First-principles data

Within MACE-MPA-0 (machine-learned potential), KBiSn2O6 [Pmm2] (remark: without LO-TO splitting) is found to have a highest-frequency Γ mode without LO–TO splitting of 701 cm-1.